Calculated properties

With the learned potential PET-OMat, at its own relaxed structure and not DFT's, we obtain for CsNd₂Sb₆ (P4mm) a volume after relaxation with a machine learning potential of 33.76 A^3/atom, a ML-potential energy of formation for structures optimised with the same potential of -0.536 eV atom⁻¹ and a ΔE_MLIP vs. competing phases (all phases MLIP-relaxed) of 106 meV atom⁻¹. With the learned potential PET-MAD, at its own relaxed structure and not DFT's, we obtain for Tl₆SiAsO₈ (P3) a volume after relaxation with a machine learning potential of 19.79 A^3/atom, a ML-potential energy of formation for structures optimised with the same potential of -1.372 eV atom⁻¹ and a ΔE_MLIP vs. competing phases (all phases MLIP-relaxed) of 59 meV atom⁻¹.